{"formula": "monoclinic GeSb2SeTe3", "sg": "Cm", "case": "(010) biaxial strain, ε = -2%", "xc": "DFT (LDA)", "volume [Å³ per atom]": 27.6}
{"formula": "tetragonal ordered Ge0.25Si0.75", "sg": "P-4m2", "case": "(100) biaxial strain, ε = +1%", "xc": "PET-MAD-S 1.6 (machine-learned potential)", "volume [Å³ per atom]": 21.1}